{"compound": "SrPtAl2", "space_group": "R-3m", "method": "PET-OMat-S (machine-learned potential)", "energy of formation [eV per atom]": -0.73}
{"compound": "4H(a)-tantalum diselenide", "system": "two-dimensional crystal, 1L nanosheet", "method": "GAM", "remark": "doubtful: it includes the strain energy of another functional's geometry", "energy of formation [eV per atom]": -0.33}